First-principles data

crystal	symmetry	functional	shear elastic modulus [GPa]	E-modulus [GPa]	experiment
GeRuSm	P4/nmm	r²SCAN	49	127	-
O4PdTe	Cmmm	r²SCAN	62	168	-
Cu4Li3O8	P-1	r²SCAN	31	80	-
Y2Ru	Pnnm	r²SCAN	23	61	-
2H-CrS2	P63/mmc	r2SCAN+rVV10	30	73	-
HP-clinoenstatite MgO3Si	-	r²SCAN	84	205	MgO3Si (perovskite (GdFeO3 type), Pnma): shear modulus 184.2 GPa (Hill average); MgO3Si (phase not stated): Young's modulus 90 GPa (ceramic)
Ir3NiSi2	P-4m2	r²SCAN	80	217	-
HgO6Sr2Te	P21/c	r²SCAN	37	98	-